r2SCAN ΔSCF on r2SCAN+rVV10 geometries gives a surface Zn atom (bonded to O, and to 2 N of the adsorbate; 1.5 Å above the adsorbate-free surface's top heavy atom) beside the adsorbed product of the step Hf(NMe2)3* → Hf(NMe2)2* + NMe2* (earlier: Hf(NMe2)4 dissociates at its bond to NMe2) on bare wurtzite ZnO(10-10) (coverage 0.75 per nm²) (remark: its lab check passed, but had no case like this; the product may have lower forms) a ΔBE(Zn 2p3/2) vs. the substrate peak of 1.41 eV, an initial-state part of BE(Zn 2p3/2) − BE(substrate Zn 2p3/2) of 1.65 eV and a final-state (screening) contribution to the Zn 2p3/2 binding energy shift from the substrate line of -0.24 eV.
r2SCAN+rVV10 gives H2 adsorbed on a full inhibitor layer of ethanol (bound by EtOH + OH* → C2H5O* + H2O; 5.4 per nm²) on a-Al₂O₃ slab with 7.2 surface OH per nm² (in-plane cell area 1.11 nm²) (remark: one patch of a glass that a learned potential made; the reference surface relaxed to a lower form; the slab has a lower form) a Δμ per cell on adsorption (positive for positive end outward) of -0.01 e Å, a ΔZPE for adsorption of 0.09 eV and an adsorption entropy ΔS_ads at 250 °C and 1 bar, harmonic approximation of -95 J/(mol K).
ωB97M-V//r2SCAN+rVV10 with a CCSD(T) cluster correction predicts that the reaction H(g) + H* → H2(g) (abstraction by a radical) at a surface C atom on H-covered 4H-SiC(000-1) (0.98 nm² cell) (remark: r2SCAN+rVV10 missed its lab check on barriers) has an Ea from the adsorbed state of 0.26 eV, an apparent barrier referenced to separated reactants of 0.30 eV, a backward barrier from the adsorbed products of 0.45 eV and an overall energy barrier including desorption (largest rise from any state to a later one) of 0.30 eV.
rev-vdW-DF2 on r2SCAN+rVV10 geometries predicts that one Ne atom in HfSiO₄ in the amorphous state (lowest-energy solute site in one amorphous cell, centred 3.04 Å from the nearest atom of the solute-free host, minimum solute–host separation r(Ne–O) = 3.05 Å) (remark: not checked against measurements; a learned potential made the glass) has an E_sol (vs. free gas, < 0 if bound) of -0.12 eV.
r2SCAN+rVV10 gives rock-salt MgO with 2 Ba for Mg in 16 formula units (one quasi-random cell, stress-free, space group Fmm2, pseudocubic axes a ≤ b ≤ c) (remark: this method missed its lab check; the rock-salt cell is partly reconstructed) a frequency of the soft mode polarized along a of 342 cm⁻¹, a frequency of the soft mode polarized along b of 288 cm⁻¹, a soft TO mode frequency for E ∥ c of 288 cm⁻¹, a soft-mode fraction of the ionic dielectric constant along a of 0.13, a soft-mode share of the b-axis lattice permittivity of 0.12 and a relative weight of the soft mode in the phonon part of the permittivity (E ∥ c) of 0.12.
B2GP-PLYP-D3(BJ)//ωB97X-D3(BJ) gives gaseous RhCl(OH)⁺ (triplet, cation of: chloro(hydroxo)rhodium) an electronic spin-state splitting E_quintet − E_triplet of 0.27 eV.
r2SCAN+rVV10//rev-vdW-DF2 gives the reaction SiHN(C(CH3)(NCH(CH3)2))(CH(CH3)2)* → iPr-amd* + SiH* on Ni-terminated δ-Ni2Si(100) (axes b < a < c) (iPr-amd: N,N'-diisopropylacetamidinate) (remark: the same calculation in rev-vdW-DF2 missed its lab check) an activation energy from the adsorbed reactant of 1.13 eV.
HSE06 gives the complex formed by Mg replacing Ga and an O-site vacancy in monoclinic Ga₂O₃ (charge 0, spin 1/2, on the O site with 3 Ga at a mean 1.91 Å and the Ga site with 6 O at a mean 2.00 Å, about C1 symmetry, nucleus: Ga with 3 O at 1.84 to 1.87 Å, with the most spin) (remark: this charge is never the stable one; the isotropic part lacks core polarization) a ⁶⁹Ga principal hyperfine coupling constant (smallest in magnitude) of 2333 MHz, an intermediate-magnitude principal value of the ⁶⁹Ga hyperfine tensor of 2333 MHz and a largest-magnitude principal value of the ⁶⁹Ga hyperfine tensor of 2572 MHz.
binary-encounter-Bethe (BEB) theory on Hartree-Fock orbitals with an ωB97M-V threshold predicts that gaseous GaBr3 (name: gallium tribromide) (remark: not checked against measurements) has a total cross section for ionization by electron impact at 100 eV of 13.0 Å², a total cross section for ionization by electron impact at 200 eV of 9.99 Å², a total cross section for ionization by electron impact at 500 eV of 5.83 Å² and a total cross section for ionization by electron impact at 1000 eV of 3.56 Å².
HSE06 on r2SCAN geometries gives an O atom (bonded to 2 In and 2 Zn; to 1 In and 2 Zn without the defect; 4.00 Å from the defect) at an O vacancy (charge 0; the missing O was bonded to 2 Ga and 1 Zn; nearest metals Ga at 1.4 Å, Zn at 1.4 Å, Ga at 2.1 Å, Zn at 3.5 Å and Zn at 3.6 Å) in amorphous InGaZnO4 (cooled at 3 K/ps) (remark: such values missed their lab check; a learned potential made the glass) a ¹⁷O quadrupole coupling constant (C_Q) of -2.15 MHz.
LAK on r2SCAN geometries predicts that an In atom (bonded to 6 O at 2.10 to 2.40 Å) in amorphous indium-zinc oxide (1:2 In:Zn) (no defects, quench #2) (remark: such values missed their lab check, which had only other elements; a learned potential made the glass) has a quadrupole coupling constant C_Q of ¹¹⁵In of -220 MHz.
r2SCAN+rVV10 predicts that wurtzite-structure ZnO with 33.3% of its cation sites occupied by Mg ((0001) film, εxx = εyy = -3%, single SQS cell (Zn₃₂Mg₁₆O₄₈)) has a crystal density of 4.948 g cm⁻³, an effective polar-mode frequency perpendicular to the c-axis of 459 cm⁻¹ and an effective IR-active phonon frequency for E ∥ c of 453 cm⁻¹.
HSE06 gives an O vacancy with added 2 F near the interface of amorphous Al2O3 on amorphous InGaZnO4 (2.5 Å into the amorphous InGaZnO4 from interface 2) (remark: one site in one model) an integrated spin density in charge state 0 of 0.00 μB.
PBEsol gives Ru_n (n = 5) on bare rutile-phase TiO₂(110) (lowest-energy isomer identified, without surface reaction) (remark: the same calculation in r2SCAN+rVV10 missed its lab check; depends on the slab's thickness) an energy per atom to break the cluster up completely into isolated adatoms on the surface of 1.94 eV, an adatom detachment energy (one atom, final state an isolated adatom) of 2.78 eV, an energy per metal atom referenced to the bulk phase of the metal of 2.52 eV, a per-atom atomisation energy of the adsorbed cluster into gas-phase atoms, leaving the clean slab of 5.24 eV and a ΔE of fission into supported clusters of size 3 and 2 of 3.22 eV.
B3LYP-D4/C-PCM gives the second transition state of attack by aqueous HF with H₃O⁺ on the Sc₂O₃ model cluster ScF₂(H₂O)-OSc(OH)₂(H₂O) (Sc–O cleavage pathway) (3 further explicit waters, etchant at 1 mol/L, its parts already together, a path on which the metal first binds the new group; at this point: Sc-O breaks) a d(Sc–O) for the bond to the leaving group of 3.149 Å and an absolute value of the imaginary frequency of 51 cm⁻¹.
PBEsol predicts that the step along [001] on the (110) surface of Mo (Im3̄m) (no reconstruction, monolayer-high, from the (310) vicinal surface with 4.4 Å wide terraces) has a step relaxation energy per period (unrelaxed minus relaxed) of 244 meV, an excess broken bonds over the flat terrace per repeat unit of the step edge (bond length ≤ 3.25 Å) of 2, a period along the step edge of 3.13 Å and a step height h of 2.21 Å.
ωB97X-D3(BJ) gives gaseous AlMe2(acac)⁺ (doublet, cation of: (acetylacetonato)dimethylaluminium) a ZPVE of 5.022 eV.
LDA predicts that polar o-HfO₂ with 6.25% of the cations replaced by Si (cell and ions relaxed to zero stress, single Hf₃₀Si₂O₆₄ SQS cell) (remark: not checked against measurements; uncertain, as one strain is very soft) has a Hill-averaged bulk modulus of 213 GPa and a G_VRH of 97 GPa.
ωB97M-V//ωB97X-D3(BJ) predicts that the gas-phase dissociation SnMe3(dmp)⁺ (rearranged) → SnMe2(dmp) + CH3⁺ (dmp: 3-dimethylaminopropyl) (remark: not checked against measurements) has a 0 K dissociation energy of 5.56 eV.
r2SCAN predicts that a Mn_Sc substitutional defect at the Σ3 (112)[11̄0] symmetric tilt GB in Al₃Sc (L1_2) (one segregated atom for every 1.64 nm² of boundary) (remark: not checked against measurements; the host has moments that may be an artifact; the cut leaves faces that lie above the crystal's plain ones) has an effect of solute on work of separation, per solute atom, Rice-Wang (positive = cohesion-enhancing, negative = embrittling), ground-state solute site on either fracture surface of -0.46 eV, a change in work of separation per unit area (solute at its most stable site on either fracture surface) of -0.05 J/m2 and a free surface segregation energy E_seg (bulk Al₃Sc substitutional reference, solute in its lowest-energy site on either fracture surface, exothermic negative) of -1.29 eV.
B2GP-PLYP-D3(BJ)//ωB97X-D3(BJ) gives the gas-phase ion-pair formation e⁻ + MoCl4(NCMe) → MoCl3(NCMe)⁺ + Cl⁻ + e⁻ (NCMe: acetonitrile) (remark: not checked against measurements) a 0 K thermochemical threshold energy of 6.88 eV.
CCSD(T)//ωB97X-D3(BJ) predicts that gas-phase MoO₂Br fragmenting into MoO₂ and atomic bromine (remark: not checked against measurements; some of this molecule's thresholds have a large triples correction) has a bond strength (BDE, 0 K) of 3.98 eV.
r2SCAN + Landauer transport gives the asymmetric 48.2° grain boundary (5 -7 1)/(-1 -1 1) (Σ15) in fluorite PtAl2 (remark: this method missed its lab check on pure metals' clean boundaries; a form of nearly equal energy has another resistance) a specific resistance (resistance × area) of 1.02 fΩ m², a R̄ (incident from (5 7̄ 1) grain) of 47.7 %, a R̄ (incident from (1̄ 1̄ 1) grain) of 48.8 % and a Landauer G/A of 0.4739 ×10¹⁵ S/m².
PBE0-D3(BJ)/SMD//B3LYP-D4 predicts that Si-Si scission by H2O(l) (Si model cluster: SiH₂(OH)-SiF₃) (associative mechanism in pure water, 3 extra explicit H2O, alternative to the lowest-energy path found) (remark: this method missed its lab check; the vibrations don't confirm a saddle) has a ΔG‡(25 °C, largest rise from reactants or any earlier minimum) of 56.8 kJ mol⁻¹.